First-principles data

## monoclinic CsRbNa2Zn2S4 (space group C2)
HSE06 results
energy of mixing from CsNaZnS2 and RbNaZnS2 in the C2/c structure: 2.295 meV/atom